DFT results

r2SCAN+rVV10, without spin-orbit coupling, averaged at 300 K, over all directions predicts that InSb₃Se₆ (space group P2₁/m, monoclinic) has an avg. mh* of 0.45 mₑ. Kwant, on bands from HSE06 with spin-orbit coupling gives NaInGeSe₄ (space group I4̄, tetragonal) a peak tunnelling current density under forward bias of -1 log₁₀ of A/cm², a tunneling resistance-area product (RA) at zero bias of -0.7 log₁₀ of Ω cm² and a tunneling current density at 0.3 V reverse bias of 1.3 log₁₀ of A/cm². HSE06 gives Ba₃Ca₂Si₂N₆ (space group C2/c, monoclinic) a formation enthalpy of -1.06 eV/atom. r2SCAN, from the optical spectrum predicts that TaNb₃Te₈ (space group P2/m, monoclinic) has a Drude plasma frequency of 2.18 eV.